Calculated properties

r2SCAN meta-GGA gives SnGe5 (P21) a lattice constant a of 6.039 Å, a lattice constant b of 6.117 Å and a lattice constant c of 7.336 Å.

DFT (PBEsol) predicts that Al4Mn4W3CrMo4 (P-43m) (remark: not the ground state) has a density of states within about 0.4 eV of the Fermi level of 0.906 states/eV per atom, a spin polarisation near the Fermi level of -22.31 %, a largest spin moment on one atom of 1.978 μB, an energy of mixing from MoCrMnAl and MoWMnAl in the F-43m structure of 6.775 meV/atom, a shear modulus (Hill average) of 79.28 GPa and a Young's modulus (Hill average) of 210.2 GPa.

PET-MAD-S 1.6 (machine-learned potential) predicts that Fr4NaLi3Te4 (I-42m) has a bulk modulus of 13 GPa.

HSE06 hybrid DFT gives a neutral missing Zn atom in Zn2La5Te (I4/mcm) (supercell size: 32 atoms) a density of states within about 0.4 eV of the Fermi level of 0.849 states/eV per atom.

HSE06 hybrid DFT predicts that In at the Al position in Al2Zn2Y (I4/mmm) (1 out of 10) has a substitution energy of 0.30 eV.

HSE06 hybrid DFT gives Cd at the Ga position (next to 6 Co and 2 Fe) in Ga6Co5Fe (C2/m) (1 out of 12) a density of states within about 0.4 eV of the Fermi level of 0.192 states/eV per atom.

BEEF-vdW predicts that Fe12ZnInGe2 (I4/mmm) has a net magnetic moment of 1.73 μB/atom.

DFT (PBEsol) gives CdK2Rb2P2 (R-3m) a formation energy of -0.32 eV/atom.